Computed values

[transition-state theory on optB88-vdW//r2SCAN+rVV10] clean ruthenium (0001) surface, bis(ethylcyclopentadienyl)ruthenium adsorbed on a full inhibitor layer of (tert-butyl)(dimethylamino)dimethylsilane (bound by SiMe2(tBu)(NMe2) → SiC8H20N* + ½ H2; 1.9 per nm²), surface cell area 1.57 nm² (remark: not checked against measurements; with estimated vibrations): activation energy for molecular desorption from the Arrhenius equation at 250 °C = 0.94 eV, log10 k_des (k_des in s⁻¹) for desorption of the intact molecule at 150 °C = 7.0, log10 k_des (k_des in s⁻¹) for desorption of the intact molecule at 250 °C = 9.2, log10 k_des (k_des in s⁻¹) for desorption of the intact molecule at 350 °C = 10.6
[optB88-vdW//r2SCAN+rVV10] clean copper (111) surface, reaction AlEt3 → C6H14Al* + H* (by C-H scission; AlEt3 = triethylaluminium) at a full inhibitor layer of aniline (bound by aniline → C6H6N* + ½ H2; 5.4 per nm²), less one molecule per cell,, surface cell area 1.48 nm² (remark: not checked against measurements): apparent barrier (transition state vs. separated reactants) = 0.45 eV, activation energy from the adsorbed state = 1.34 eV, ΔE_TS = E_TS(with inhibitor) − E_TS(without inhibitor), best site on each surface = 0.62 eV, energy of the adsorbed products relative to the separated reactants = 0.27 eV
[RPBE//r2SCAN+rVV10] clean C54-TiSi2(001) surface, reaction C2H5O* + H2 → EtOH + H* at a full inhibitor layer of ethanol (bound by EtOH → C2H5O* + H*; 5.1 per nm²), surface cell area 1.57 nm² (remark: r2SCAN+rVV10 missed its lab check on layers' densities and losses; other bonds change too; the reference surface relaxed to a lower form; the slab has a lower form; the surface rearranged as it relaxed): energy of the adsorbed products relative to the separated reactants = 0.53 eV, ΔE_rxn (separated reactants → separated products) = 0.59 eV, energy required to desorb the gaseous product = 0.05 eV
[transition-state theory on r2SCAN+rVV10] wurtzite CoO(0001) with 5.7 bridging OH per nm² (a model of cobalt's native oxide), reaction HfCl4 → HfCl3* + Cl* at a full inhibitor layer of (dimethylamino)trimethylsilane (bound by SiMe3(NMe2) + H* → SiC3H9* + C2H7N; 2.8 per nm²), less one molecule per cell,, 1.40 nm² cell, gas at 10 Pa (remark: not checked against measurements; with estimated vibrations): Arrhenius activation energy of the surface reaction starting from the adsorbed state at 250 °C = 0.23 eV, log10 of the prefactor of the reaction from the adsorbed state in s⁻¹ at 250 °C = 13.1, base-10 logarithm of the unimolecular rate constant from the adsorbed state in s⁻¹ at 250 °C = 10.9, log10 of the rate constant of the reverse reaction in s⁻¹ at 250 °C = 9.7, log10 of the site-normalised forward rate (s⁻¹) at 250 °C, reverse step neglected = 4.1
[transition-state theory on optB88-vdW//r2SCAN+rVV10] amorphous HfO2 with 6.7 OH per nm², HfCl4 adsorbed on a full inhibitor layer of trichloro(propyl)silane (bound by Si(nPr)Cl3 + H* → SiC3H7Cl2* + HCl; 2.5 per nm²), less one molecule per cell,, 1.19 nm² cell (remark: not checked against measurements; one patch of a glass that a learned potential made; with estimated vibrations): activation energy for molecular desorption from the Arrhenius equation at 250 °C = 1.80 eV, log10 k_des (k_des in s⁻¹) for desorption of the intact molecule at 150 °C = -3.0, log10 k_des (k_des in s⁻¹) for desorption of the intact molecule at 250 °C = 1.1, log10 k_des (k_des in s⁻¹) for desorption of the intact molecule at 350 °C = 3.9
[rev-vdW-DF2//r2SCAN+rVV10] disordered RuO2/Ru(0001) with 3.8 OH nm⁻², a stand-in for ruthenium's native oxide, reaction O-H* + HfCpCl3 → O-Hf(C5H5)Cl2* + HCl (HfCpCl3 = trichloro(cyclopentadienyl)hafnium), surface cell area 1.57 nm² (remark: r2SCAN+rVV10 missed its lab check on barriers; a higher saddle may lie on the way; a structure isn't fully relaxed; includes a change of the surface's moments; its electronic state is in doubt; one patch of a glass that a learned potential made; other bonds change too): activation energy from the adsorbed state = 1.42 eV
[transition-state theory on optB88-vdW//r2SCAN+rVV10] amorphous Si3N4 with 4.3 NH2 and 4.3 NH per nm², carrying the product of CoCp(CO)2 → Co(C5H5)(CO)* + CO, reaction Co(C5H5)(CO)* + H2 → Co(C5H5)(CO)(H2) (which leaves the surface, with the co-reactant's H-H bond parted), 1.16 nm² cell, gas at 10 Pa (remark: not checked against measurements; a structure isn't fully relaxed; its edge-sharing tetrahedra may be unusually reactive; one patch of a glass that a learned potential made; the precursor's own reaction is doubtful; the slab has a lower form): Arrhenius desorption energy E_des of the gaseous product, T = 250 °C = 0.52 eV, log10(k_des/s⁻¹) of the gaseous product at 250 °C = 11.9
[r2SCAN+rVV10] amorphous Al2O3 with 7.2 OH/nm², reaction O-H* + ZnEt2 → O-ZnEt* + C2H6 (ZnEt2 = diethylzinc) at a full inhibitor layer of (dimethylamino)trimethylsilane (bound by SiMe3(NMe2) + H* → SiC3H9* + C2H7N; 2.7 per nm²), less one molecule per cell,, surface cell area 1.11 nm² (remark: not checked against measurements; one patch of a glass that a learned potential made; the slab has a lower form): apparent barrier (transition state vs. separated reactants) = -0.79 eV, activation energy from the adsorbed state = 0.43 eV, ΔE_TS = E_TS(with inhibitor) − E_TS(without inhibitor), best site on each surface = -0.08 eV, energy of the adsorbed products relative to the separated reactants = -2.59 eV, ΔE_rxn (separated reactants → separated products) = -2.18 eV
[RPBE//r2SCAN+rVV10] clean c-TaN(100), distorted, trichloro(cyclopentadienyl)hafnium adsorbed, surface cell area 1.54 nm² (remark: not checked against measurements; a structure isn't fully relaxed; its electronic state is in doubt; the ideal slab's distortion is peculiar to this cell): molecular adsorption energy (negative if bound) = -1.17 eV
[transition-state theory on rev-vdW-DF2//r2SCAN+rVV10] bare TiN(100), (cyclopentadienyl)indium adsorbed on a full inhibitor layer of butanethiol (bound by BuSH → C4H9S* + ½ H2; 5.6 per nm²), 1.78 nm² cell, gas at 10 Pa (remark: not checked against measurements; the reference layer relaxed to a lower form; with estimated vibrations): log10 θ_eq of the intact molecule at 250 °C, neglecting reactions = -10.7
[r2SCAN+rVV10] Si(100)-2×1 fully covered by H–Si–Si–NH2 dimers with the same orientation along the row, tetrakis(dimethylamido)hafnium adsorbed on a full inhibitor layer of butanethiol (bound by BuSH + NH2* → C4H9S* + NH3; 3.4 per nm²), less one molecule per cell,, surface cell area 1.18 nm² (remark: not checked against measurements): molecular adsorption energy (negative if bound) = -0.85 eV
[HSE06-D3(BJ)//r2SCAN+rVV10] Si0.5Ge0.5(100)-(2×1) with the dangling bond of each dimer atom saturated by one H, reaction Si-H* + PH2(tBu) → Si-PH(tBu)* + H2 (PH2(tBu) = (tert-butyl)phosphine), surface cell area 1.22 nm² (remark: not checked against measurements; one random arrangement of the alloy; the gaseous product is hardly bound there): energy of the adsorbed products relative to the separated reactants = -0.24 eV
[transition-state theory on rev-vdW-DF2//r2SCAN+rVV10] bare Rh(111), reaction MoO2Cl2 → MoOCl2* + O* at a full inhibitor layer of butanethiol (bound by BuSH → C4H9S* + ½ H2; 7.0 per nm²), less one molecule per cell,, 0.99 nm² cell, gas at 10 Pa (remark: not checked against measurements; an unconfirmed saddle; its electronic state is in doubt; r2SCAN+rVV10's magnetism here may be an artefact; the product can fall back, so it assumes a further step that takes 1 s; the reference layer relaxed to a lower form; with estimated vibrations): common logarithm of the net per-site reaction rate in s⁻¹ at 250 °C, competition from other reactions ignored = -23.5, common logarithm of the net per-site reaction rate in s⁻¹ at 400 °C, competition from other reactions ignored = -21.2, common logarithm of the net per-site reaction rate in s⁻¹ at 550 °C, competition from other reactions ignored = -19.7
[transition-state theory on optB88-vdW//r2SCAN+rVV10] clean molybdenum (110) surface, reaction C3H10NSi* → CH3* + C2H7NSi* at a full inhibitor layer of hexamethyldisilazane (bound by SiMe3(NHSiMe3) → SiC3H10N* + SiC3H9*; 1.3 per nm²), surface cell area 1.54 nm² (remark: r2SCAN+rVV10 missed its lab check on layers' densities and losses; faster ways of decomposing weren't searched; the product can fall back, so it assumes a further step that takes 1 s; the products may lie far above their lowest places; with estimated vibrations): common logarithm of the net per-site reaction rate in s⁻¹ at 150 °C, competition from other reactions ignored = 0.9, common logarithm of the net per-site reaction rate in s⁻¹ at 250 °C, competition from other reactions ignored = 2.5, common logarithm of the net per-site reaction rate in s⁻¹ at 350 °C, competition from other reactions ignored = 2.1, common logarithm of the net per-site reaction rate in s⁻¹ at 450 °C, competition from other reactions ignored = 1.6
[transition-state theory on ωB97M-V//r2SCAN+rVV10] amorphous SiO2 with 4.1 OH per nm², reaction O-H* + Ru(EtCp)2 → O-Ru(EtCp)* + EtCpH (Ru(EtCp)2 = bis(ethylcyclopentadienyl)ruthenium) at a full inhibitor layer of hexamethyldisilazane (bound by SiMe3(NHSiMe3) + H* → SiC3H9* + SiC3H11N; 2.8 per nm²), less one molecule per cell,, 1.45 nm² cell, gas at 10 Pa (remark: not checked against measurements; one patch of a glass that a learned potential made; the slab has a lower form; with estimated vibrations): log10(k_des/s⁻¹) of the gaseous product at 250 °C = 10.5
[r2SCAN+rVV10] hydroxylated rutile SnO2(110), with 4.7 terminal OH and 4.7 bridging OH per nm², tetrakis(dimethylamido)hafnium adsorbed on a full inhibitor layer of (dimethylamino)trimethylsilane (bound by SiMe3(NMe2) + H* → SiC3H9* + C2H7N; 2.3 per nm²), less one molecule per cell,, surface cell area 1.29 nm² (remark: not checked against measurements; sensitive to the slab's thickness): molecular adsorption energy (negative if bound) = -1.10 eV